Simulation summary

compound & space group & system & theory & avg. screening shift (Se 3d5/2) [eV] \\
\hline
KHf$_4$Se$_8$ & R$\bar{3}$m, rhombohedral & element: Se & DFT (r2SCAN) & 0.40 \\